Simulation summary

According to RPBE//r2SCAN+rVV10, the reaction O-H* + BEt3 → O-BEt2* + C2H6 (first ligand exchange) on hydroxylated α-Al$_{2}$O$_{3}$(0001) surface bearing 15.3 bridging OH per nm² (computational cell spanning 1.37 nm^2) (remark: not checked against measurements; other bonds change too) has an energy of reaction ΔE$_{r}$ (reactants and products both separated) of -0.42 eV, a reaction energy from isolated reactants to adsorbed products (before desorption) of -0.22 eV and an energy of desorption of the volatile reaction product of -0.20 eV.

At the GGA-PBEsol level, the band of the antisymmetric Hf-O stretch of OH bonded to three Hf (mixed with the antisymmetric Hf-O stretch of OH bonded to two Hf; one mode per cell) at the reacting site after the step O-H* + HfCl4 → O-HfCl3* + HCl on hydroxylated monoclinic HfO2(001), with 7.6 bridging OH per nm² (1.1 nm² cell) (remark: such values missed their lab check in r2SCAN+rVV10; the product may have lower forms; less sure, as it couples to atoms that were held) shows a harmonic wavenumber of 400 cm⁻¹.

According to rev-vdW-DF2, the band of the scissor of CH2 bonded to C and N (2 modes per cell) at the reacting site after the step O-H* + SiMe3(NC4H8) → O-SiMe2(NC4H8)* + CH4 on a-SiO$_{2}$ with 4.1 surface OH sites per nm² (slab model with a cell area of 1.5 nm²) (remark: not checked against measurements; one small patch, and a learned potential made the glass; the product may have lower forms) has an infrared intensity I$_{⊥}$ (per cell, field perpendicular to the surface plane) of 0.8 km/mol.

At the r2SCAN meta-GGA level, solute In atoms in titanium monosilicide (Pnma) (element-rich limits at μ$_{i}$ = μ$_{i}$(pure element) or where a vacancy formation energy reaches zero, other compounds neglected) (remark: this method missed its lab check) shows an activation energy for Si-vacancy-mediated diffusion at equilibrium under Ti-rich conditions, referenced to the most stable site of 4.27 eV and an equilibrium activation energy for diffusion by the Si vacancy mechanism, relative to its most stable site (Si-rich limit) of 5.88 eV.

According to rev-vdW-DF2, the reaction SiH2Cl2* → SiH2Cl* + Cl* on Si-terminated TaSi2(10-12) precovered with 17.7 Ta per nm² (1.53 nm² cell) (remark: the layer has a lower arrangement that the search missed; the surface itself rearranges; further bonds break past the saddle) has a Si-Cl bond length in the transition state (breaking bond) of 2.60 angstrom, a ν$_{imag}$ of the transition state (magnitude, slab frozen) of 74 cm⁻¹, a Q$_{ads}$^TS (Bader, net) of -1.40 e and a zero-point energy contribution to the forward activation barrier of -0.03 eV.

At the r2SCAN meta-GGA level, a C atom occupying a Zn lattice site in zinc blende ZnS (F-43m) shows a local magnetic moment on the C atom in charge state -1, within its PAW sphere of 0.40 μB.

At the rev-vdW-DF2 with HSE06 band edges level, Pt at an interstitial site in ordered Mg$_{0.125}$Zn$_{0.875}$Se (F-43m) (ordered alloy, chemical potentials referenced to the elemental phases) (remark: a lower state may be missing; not checked against measurements) shows a midgap formation energy of 2.19 eV and an energetically most favorable charge state, Fermi level halfway between VBM and CBM of 0.00 e.

At the transition-state theory with Eckart tunneling on CCSD(T)//ωB97X-D3(BJ) level, the gas-phase oxidative addition Pt(CH3)2(CO)2 + HBr → PtH(CH3)2Br(CO)2 (remark: the same calculation in ωB97M-V missed its lab check on rates; may be far slower at low pressure; its basis overbinds saddles with such heavy atoms, so the barrier is probably too low) shows a log₁₀ of the rate coefficient in cm³ molecule⁻¹ s⁻¹ at 100 °C in the high-pressure limit of -27.8, a log₁₀ of the rate coefficient in cm³ molecule⁻¹ s⁻¹ at 200 °C in the high-pressure limit of -24.7, a log₁₀ of the rate coefficient in cm³ molecule⁻¹ s⁻¹ at 300 °C in the high-pressure limit of -22.7 and a log₁₀ of the rate coefficient in cm³ molecule⁻¹ s⁻¹ at 400 °C in the high-pressure limit of -21.2.

At the DD-PBE0 level, an O vacancy occupied by a single H atom in amorphous In-Ga-Mg-O (In:Ga:Mg = 1:1:1) (mean value over the sites) (remark: a learned potential made the glass; not checked against measurements) shows a minimum barrier for a single hop converting M–H to hydroxyl, q = +1 of 1.17 eV and a minimum single-hop migration barrier of H among metal sites, q = +1 of 1.74 eV.

At the HSE06 hybrid DFT level, a Si vacancy decorated with 3 H atoms near the interface of Si$_{3}$N$_{4}$ on Si(001) (Si side of interface 1, d = 3.8 Å) (remark: one site in one model; this method missed its lab check) shows a thermodynamic transition level ε(+1/0) relative to the Si valence band maximum of 0.41 eV and a thermodynamic transition level ε(0/-1) relative to the Si valence band maximum of 0.85 eV.

At the r2SCAN+rVV10 level, the reaction Si-O + HBr → Si-Br + H-O of one molecule with one Si-O bond in amorphous Si$_{40}$O$_{40}$N$_{18}$C$_{10}$H$_{14}$ cell representing SiOCN with 11 at.% H (no molecule present yet, one scissile bond of 1.63 Å chosen for a low-energy TS, Si to be attacked linked to 4 O, leaving-group O linked to 2 Si at 144° to that bond) (remark: the glass is a bond-switching model) shows a net Bader charge of the silicon atom under attack of 3.26 e and an atoms-in-molecules (AIM) net charge of the leaving oxygen of -1.63 e.

At the GGA-PBEsol level, one Co atom adsorbed on two Rh monolayers grown pseudomorphically on Cu(111) (remark: the same calculation in r2SCAN+rVV10 missed its lab check on metal adatoms; probably depends on the cell's size; the added element's arrangement is assumed) shows an adsorption energy referenced to the isolated gas-phase atom (negative if bound) of -5.050 eV.

At the PBEsol on rescaled r2SCAN geometries level, interstitial S in IrSi (Pnma) (under 1 bar of S2, if no compound forms) (remark: not checked against measurements) shows a base-10 logarithm of the solid solubility of sulfur at 100 °C in atoms per matrix atom of -34.3, a base-10 logarithm of the solid solubility of sulfur at 400 °C in atoms per matrix atom of -21.5 and a base-10 logarithm of the solid solubility of sulfur at 800 °C in atoms per matrix atom of -15.6.

At the r2SCAN+rVV10 level, a 5-atom rhenium cluster supported on β-Si$_{3}$N$_{4}$(10-10) bearing 4.5 NH$_{2}$ and 4.5 NH per square nanometre (most stable configuration found, no reaction with the surface) (remark: this method missed its lab check; may include a change of the surface itself; rests on an intact structure that is metastable against reacting with the surface) shows an energy gain per atom on clustering of isolated adatoms (positive if clustering is favourable) of 3.66 eV, an energy required to detach a single atom from the cluster onto the bare surface as an isolated adatom of 4.68 eV, a per-atom energy with the bulk metal as zero of 3.54 eV, a mean adsorption energy per atom relative to free atoms (positive = exothermic) of 4.42 eV and a ΔE of fission into supported clusters of size 3 and 2 of 6.09 eV.

At the ωB97X-D3(BJ) level, the product complex of the gas-phase protolysis Sn(N(CH3)2)4 + HI → Sn(N(CH3)2)3I + HN(CH3)2 (singlet) shows an entropy relative to the separated reactants at 298 K and 1 bar of -148.1 J/(mol K) and a q$_{Hirshfeld}$ (first reactant fragment) of 0.05 e.

At the optB88-vdW//rev-vdW-DF2 level, CO$_{2}$ on the (100) surface of rhodium (remark: the same calculation in rev-vdW-DF2 missed its lab check) shows an E$_{ads}$ (negative if bound) of -0.40 eV and an energy of formation from H$_{2}$O(g), CH$_{4}$(g) and H$_{2}$(g) of 1.47 eV.